With harmonic transition-state theory on RPBE//rev-vdW-DF2, we obtain for MoOI(ads) → MoI(ads) + O(ads) on Si-terminated tetragonal MoSi<sub>2</sub>(112) a log10 of the forward rate coefficient in s⁻¹ at 200 °C of 1.6, a log10 of the forward rate coefficient in s⁻¹ at 300 °C of 3.5, a log10 of the forward rate coefficient in s⁻¹ at 400 °C of 4.9 and a common logarithm of the rate constant of the back reaction in s⁻¹ per site, at 300 °C and unit coverages of 3.5.